AgInS2 (Fd-3m) / DFT-HSE06 / magnetic moment: 0.00 μB/atom
BaSr₂Hf₆N₉ (P3̄1m), wavelength: 633, thickness: 10 / DFT-PBEsol / 633 nm reflectivity contrast between light polarizations: 7 points / mean absorption cross section per unit volume of a small sphere in water at wavelengths from 400 to 700 nm: 8.3 μm² per μm³ / mean absorption cross section per unit volume of a small sphere in water at wavelengths from 700 to 1350 nm: 28.5 μm² per μm³ / ⟨ε2^inter⟩ (λ = 800–2500 nm): 1.8
Ho₆ReO₁₂ (P2₁/c), temperature: 300 / Boltzmann equation in r²SCAN / mean phonon Γ/ω (r2SCAN, 300 K): 3.9 % / wave-like tunneling fraction of the lattice thermal conductivity at 300 K from the Boltzmann transport equation with r2SCAN: 50.13 %
Sc2Zr (Cmcm), (311) surface / DFT-r2SCAN / E_vac − EF: 3.49 eV